formula & space group & method & result \\
\hline
HfTa2V3C6 & P4mm & r²SCAN & crystallographic density D_x 10.20 g cm⁻³; average nearest-neighbor distance ⟨d_NN⟩ 2.100 angstrom; length of lattice vector a 3.094 angstrom; unit cell dimension c 13.02 angstrom; mean distance d_avg of the 6 nearest atoms from the V site 2.166 angstrom \\
LaRuC2 & Amm2 & GGA-PBEsol & crystallographic density D_x 7.407 g cm⁻³; average nearest-neighbor distance ⟨d_NN⟩ 1.897 angstrom; length of lattice vector a 4.036 angstrom; lattice parameter b 4.730 angstrom; unit cell dimension c 6.200 angstrom; mean distance d_avg of the 4 nearest atoms from the Ru site 2.058 angstrom \\
lithium tetraselenophosphate & I-42m & r²SCAN & crystallographic density D_x 3.315 g cm⁻³; average nearest-neighbor distance ⟨d_NN⟩ 2.349 angstrom; length of lattice vector a 5.927 angstrom; unit cell dimension c 10.48 angstrom; mean distance d_avg of the 4 nearest atoms from the Li site 2.571 angstrom \\
HfWNbC3 & I4mm & r²SCAN & crystallographic density D_x 12.05 g cm⁻³; average nearest-neighbor distance ⟨d_NN⟩ 2.210 angstrom; length of lattice vector a 3.172 angstrom; unit cell dimension c 13.46 angstrom; mean distance d_avg of the 6 nearest atoms from the W site 2.233 angstrom \\
In2AlPSb2 & I-4m2 & r²SCAN & crystallographic density D_x 4.907 g cm⁻³; average nearest-neighbor distance ⟨d_NN⟩ 2.638 angstrom; length of lattice vector a 4.387 angstrom; unit cell dimension c 18.67 angstrom; mean distance d_avg of the 4 nearest atoms from the P site 2.607 angstrom \\
Ba3MoSe6 & C2/m & GGA-PBEsol & crystallographic density D_x 5.538 g cm⁻³; average nearest-neighbor distance ⟨d_NN⟩ 2.705 angstrom; length of lattice vector a 12.35 angstrom; lattice parameter b 6.645 angstrom; unit cell dimension c 8.325 angstrom; cell angle beta (conventional cell) 120.5 degrees \\
HgZn2SeTe2 & P3m1 & r²SCAN & crystallographic density D_x 6.410 g cm⁻³; average nearest-neighbor distance ⟨d_NN⟩ 2.592 angstrom; length of lattice vector a 4.320 angstrom; unit cell dimension c 10.67 angstrom; mean distance d_avg of the 4 nearest atoms from the Hg site 2.781 angstrom \\
La3FeIn & P4mm & r²SCAN & crystallographic density D_x 6.677 g cm⁻³; length of lattice vector a 5.293 angstrom; unit cell dimension c 5.215 angstrom; mean distance d_avg of the 12 nearest atoms from the In site 3.725 angstrom \\
La2Y2GePTe2 & P2/m & r²SCAN & crystallographic density D_x 5.734 g cm⁻³; average nearest-neighbor distance ⟨d_NN⟩ 3.016 angstrom; length of lattice vector a 7.489 angstrom; lattice parameter b 4.322 angstrom; unit cell dimension c 7.712 angstrom; cell angle beta (conventional cell) 109.1 degrees \\
K2AgRhH6 & P-3m1 & HSE & crystallographic density D_x 3.168 g cm⁻³; average nearest-neighbor distance ⟨d_NN⟩ 1.950 angstrom; length of lattice vector a 5.781 angstrom; unit cell dimension c 5.343 angstrom; mean distance d_avg of the 9 nearest atoms from the K site 2.879 angstrom \\
Po3Se4S2 & P1 & r2SCAN+D3(BJ) & crystallographic density D_x 6.486 g cm⁻³; average nearest-neighbor distance ⟨d_NN⟩ 2.478 angstrom; length of lattice vector a 6.618 angstrom; lattice parameter b 6.819 angstrom; unit cell dimension c 7.093 angstrom; average Se nearest-neighbor distance 2.343 angstrom \\
Ba4SbICl4 & Cm & r²SCAN & crystallographic density D_x 4.004 g cm⁻³; average nearest-neighbor distance ⟨d_NN⟩ 3.200 angstrom; length of lattice vector a 19.15 angstrom; lattice parameter b 4.932 angstrom; unit cell dimension c 8.257 angstrom; cell angle beta (conventional cell) 91.55 degrees \\
IrCuAl4 & R-3m & r²SCAN & crystallographic density D_x 6.163 g cm⁻³; average nearest-neighbor distance ⟨d_NN⟩ 2.511 angstrom; length of lattice vector a 4.097 angstrom; unit cell dimension c 20.23 angstrom; mean distance d_avg of the 8 nearest atoms from the Ir site 2.519 angstrom \\
Si2STe3 & Cm & r2SCAN+D3(BJ) & crystallographic density D_x 3.944 g cm⁻³; average nearest-neighbor distance ⟨d_NN⟩ 2.335 angstrom; length of lattice vector a 11.76 angstrom; lattice parameter b 6.164 angstrom; unit cell dimension c 6.462 angstrom; cell angle beta (conventional cell) 122.1 degrees \\
NbOIBr & P1 & r2SCAN+D3(BJ) & crystallographic density D_x 5.125 g cm⁻³; average nearest-neighbor distance ⟨d_NN⟩ 2.277 angstrom; length of lattice vector a 3.890 angstrom; lattice parameter b 7.253 angstrom; unit cell dimension c 7.702 angstrom; average distance between Br and its 2 nearest neighbours 2.641 angstrom \\
ZnGaSbTe & R3m & r²SCAN & crystallographic density D_x 5.548 g cm⁻³; average nearest-neighbor distance ⟨d_NN⟩ 2.638 angstrom; length of lattice vector a 4.327 angstrom; unit cell dimension c 21.29 angstrom; mean distance d_avg of the 4 nearest atoms from the Zn site 2.656 angstrom \\
SrCa2Ag2Zn & C2/m & r²SCAN & crystallographic density D_x 4.705 g cm⁻³; average nearest-neighbor distance ⟨d_NN⟩ 3.191 angstrom; length of lattice vector a 10.59 angstrom; lattice parameter b 7.459 angstrom; unit cell dimension c 8.454 angstrom; cell angle beta (conventional cell) 108.4 degrees \\
MoSiSb & I4mm & r²SCAN & crystallographic density D_x 7.978 g cm⁻³; average nearest-neighbor distance ⟨d_NN⟩ 2.667 angstrom; length of lattice vector a 3.365 angstrom; unit cell dimension c 9.037 angstrom; mean distance d_avg of the 10 nearest atoms from the Si site 2.838 angstrom \\
InGaB2N4 & Amm2 & GGA-PBEsol & crystallographic density D_x 5.921 g cm⁻³; average nearest-neighbor distance ⟨d_NN⟩ 1.724 angstrom; length of lattice vector a 2.867 angstrom; lattice parameter b 5.779 angstrom; unit cell dimension c 8.875 angstrom; average N-site bond length (first coordination sphere) 1.716 angstrom \\
Zr2CTe & P63/mmc & r²SCAN & crystallographic density D_x 7.330 g cm⁻³; average nearest-neighbor distance ⟨d_NN⟩ 2.519 angstrom; length of lattice vector a 3.562 angstrom; unit cell dimension c 13.28 angstrom; mean distance d_avg of the 6 nearest atoms from the C site 2.369 angstrom \\
CaBiAsO6 & P312 & r²SCAN & crystallographic density D_x 5.915 g cm⁻³; average nearest-neighbor distance ⟨d_NN⟩ 1.939 angstrom; length of lattice vector a 5.204 angstrom; unit cell dimension c 5.027 angstrom; average distance between Bi and its 6 nearest neighbours 2.097 angstrom; average distance between As and its 6 nearest neighbours 1.851 angstrom \\
Hf3MoC4 & Pm-3m & r²SCAN & crystallographic density D_x 11.91 g cm⁻³; average nearest-neighbor distance ⟨d_NN⟩ 2.279 angstrom; length of lattice vector a 4.559 angstrom; mean distance d_avg of the 6 nearest atoms from the Mo site 2.279 angstrom \\
MgLu2N & P63/mmc & r²SCAN & crystallographic density D_x 8.022 g cm⁻³; average nearest-neighbor distance ⟨d_NN⟩ 2.604 angstrom; length of lattice vector a 3.379 angstrom; unit cell dimension c 16.25 angstrom; mean distance d_avg of the 3 nearest atoms from the Lu site 2.346 angstrom \\
Ta5VPd4 & Cmmm & r²SCAN & crystallographic density D_x 14.12 g cm⁻³; average nearest-neighbor distance ⟨d_NN⟩ 2.722 angstrom; length of lattice vector a 4.582 angstrom; lattice parameter b 15.48 angstrom; unit cell dimension c 4.582 angstrom; average distance between Ta and its 14 nearest neighbours 2.951 angstrom \\